Calculated properties

compound	case	method	remark	result
shorted capacitor of tetragonal (P42/nmc) ZrO2 (100) between RuAl(110) electrodes	8 cation planes thick, clamped to the polar phase's lattice, pseudocubic indices, fourfold axis in the plane along the polar phase's long axis, CsCl-type RuAl strained to fit the film, abrupt single-domain model	LDA on r²SCAN+rVV10 geometries	not checked against measurements	ΔE vs. the same capacitor with a polar film 19 meV per formula unit; part of the energy relative to the polar capacitor that comes from the two interfaces and the field -0.13 J m-2
product complex of the gas-phase abstraction Co(tmeda)Cl2 + NH2 → Co(CH3N(CH3)CH2CHN(CH3)CH3)Cl2 + NH3	triplet; tmeda: tetramethylethylenediamine	ωB97X-D3(BJ)	spin-contaminated	entropy relative to the separated reactants at 298 K and 1 bar -121.7 J/(mol K); length of the additional Co-N bond between the two reactants 2.18 Å; Mayer bond order of the additional Co–N bond between the two reactants 0.35; Hirshfeld charge of the first reactant fragment -0.06 e; total spin population on the atoms of the first reactant 1.96
(OH + H)/GaN(10-10) (1 OH per top Ga site, 1 H per top N site)	etch step *Ga + *OH + HF(g) + NH3(g) → *Ga-F + H2O(g) + NH3(g) (HF turning OH into H2O, with NH3 as the proton's relay), simulation cell of 0.99 nm²	r²SCAN+rVV10	-	Ga-F distance in the product between the atoms that were meant to bond 3.40 Å
solid C10H16N2S4Te (SMILES S=C(S[Te]SC(=S)N1CCCC1)N1CCCC1)	molecular crystal, SG P21/c, 4 f.u./primitive cell	rev-vdW-DF2	this method missed its lab check on differences between like compounds; this functional's sublimation energies depend on the pseudopotentials	vibrationless sublimation energy Δ_subE at 0 K 181.0 kJ/mol; ΔH_sub(298 K) estimated as ΔE_static − 2RT 176.0 kJ/mol; rigid-molecule static sublimation energy (in-crystal molecular geometry) 186.8 kJ/mol; molecular relaxation energy (gas-phase minimum minus isolated molecule at its crystal geometry) -5.8 kJ/mol
bare Al(111)	surface Al atom (bonded to 8 Al, and to F of the adsorbate; 0.1 Å above the adsorbate-free surface's top heavy atom) beside the adsorbed product of the step WF5* → WF4* + F* (earlier: WF6 dissociates at its bond to F), coverage 0.91 per nm²	r²SCAN on r²SCAN+rVV10 geometries	not fully relaxed in its magnetic state; may be in another magnetic state; the product may have lower forms	ground-state Bader charge of Al 0.65 e; atoms-in-molecules (AIM) charge on Al with the core vacancy present and its charge counted -0.76 e
Br_S-doped cubic ZnS (F-43m) at 6.25% S-site occupancy (1.6×10^21 cm^-3)	periodic dopants in charge state q = 0, undoped lattice parameters from r2SCAN, w/o SOC	TASK on r²SCAN geometries	not checked against measurements	conduction band edge shift ΔE_c on doping (lowest split level) -0.199 eV; spectral weight of the lowest level of the split conduction band edge 83 %; dopant-induced shift of the second-lowest CBM sublevel 0.271 eV; unfolded spectral weight of the second-lowest component of the split conduction band minimum 15 %
Pd_1 on Mo(100)	-	r²SCAN+rVV10	this method missed its lab check on barriers; probably depends on the cell's size; the slab's magnetism may be an artefact	energy barrier for the exchange mechanism with a surface atom 1.109 eV
Si0.5Ge0.5(100)-2×1 with 1 ML of Cl (one on every dimer atom)	Cl atom (in Cl2MoO2; bonded to Mo; one of 2 alike) of reacted MoO2Cl2 (turned into Cl3MoO2 (with Cl from the slab, on Si)), coverage 0.82 × 10¹⁴ cm⁻²	r²SCAN ΔSCF on r²SCAN+rVV10 geometries	not checked against measurements; one random arrangement of the alloy; other products may be lower; less sure, as electrons probably drifted into a level that the hole pulls down	Cl 2p3/2 binding energy minus that of Cl bonded to Mo in gaseous MoO2Cl2 -2.77 eV; screening contribution to the Cl 2p3/2 binding energy shift with respect to Cl bound to Mo in gaseous MoO2Cl2 -2.35 eV